Computed values

plutonium tungsten boride (PuWB3) in P21/m, monoclinic
functional: DFT (r2SCAN)
volume: 11.4 A^3/atom

lithium manganese uranium selenide (Li3Mn2USe6) in C2/m, monoclinic
functional: DFT (r2SCAN)
electron effective mass along an axis tilted 7 degrees from [101]: 1.3 m₀
electron effective mass along b: 3.9 m₀
electron effective mass along an axis tilted 8 degrees from [10−1]: 5.1 m₀

gadolinium silver tin sulfide (Gd3AgSnS7) in P63, hexagonal
functional: DFT (r2SCAN)
mean Bader charge on silver atoms: 0.28 e
mean Bader charge on gadolinium atoms: 1.97 e
mean Bader charge on tin atoms: 1.62 e
mean Bader charge on sulfur atoms: -1.11 e

Nb3MoSeS7 in R3m
functional: r²SCAN+rVV10
G-modulus: 30.8 GPa
modulus of elasticity: 77.6 GPa
Poisson ratio: 0.26
density ρ: 4.80 g cm⁻³
incompressibility K: 39.7 GPa
elastic anisotropy (universal index): 4.4